DFT results

crystal	space group	case	theory	remark	result	experimental value
monoclinic Na2Zn2S3	P21/c	(010)-oriented surface, 10.6 Å thick film	PBEsol	-	surface energy per unit area 0.43 J m⁻²	-
monoclinic Nb2Cr2CN	P21/m	H_i^{×}, cell size N_atoms = 24	LDA	-	near-Fermi-level density of states (DOS, window half-width ≈ 0.4 eV) 0.437 states/eV per atom	-
monoclinic GaAlP2	Cm	-	PBEsol	-	formation energy from the elements -0.49 eV atom⁻¹	-
hexagonal Zr3Ru3VSi2	P-62m	(10-10)-oriented surface, 17.2 Å thick film	r2SCAN	-	near-Fermi-level density of states (DOS, window half-width ≈ 0.2 eV) 0.699 states/eV per atom	-
tr6-CaSi2	-	La_Ca, 1 of 8 replaced	SCAN	-	near-Fermi-level density of states (DOS, window half-width ≈ 0.4 eV) 0.207 states/eV per atom	-
GdScO3	Pnma	-	RPBE+U	-	largest local spin magnetic moment μ_spin 6.836 Bohr magnetons	-
monoclinic Al4N3F3	C2	(100)-oriented surface, 12.3 Å thick film	PBE	-	valence band maximum below the vacuum level 4.74 eV	-
cubic HfSiO4	F-43m	(110)-oriented surface, 8.7 Å thick film	PBE0@PBE	-	computed bandgap 3.28 eV	bulk HfSiO4 (amorphous): band gap 6.0 eV
tetragonal WReO6	P4/mmm	vanadium atom occupying a Re lattice site, 1 of 4 replaced	PBEsol	doubtful	ΔE_sub -1.15 eV	-
tetragonal CsTlClI	P4mm	(110)-oriented surface, 10.6 Å thick film	LDA	-	valence band maximum below the vacuum level 5.24 eV	-
hexagonal BaCuO3	P63/mmc	-	PBEsol	-	near-Fermi-level density of states (DOS, window half-width ≈ 0.4 eV) 0.595 states/eV per atom; spin polarisation of the electronic states near the Fermi level 55.44 %; largest local spin magnetic moment μ_spin 0.371 Bohr magnetons	-
In2GaAlP4	R3m	neutral Ga-on-Al antisite, 32-atom cell, from the pure elements	PBEsol	-	ΔE_f 0.38 eV	-